{"compound": "tetragonal BaTiO3", "space_group": "P4mm", "system": "Sr on Ti's site", "method": "r2SCAN meta-GGA", "remark": "the perfect host is probably unstable at 0 K", "strontium Bader net charge at a total defect charge of 0 [e]": 1.55, "strontium Bader net charge at a total defect charge of -2 [e]": 1.52}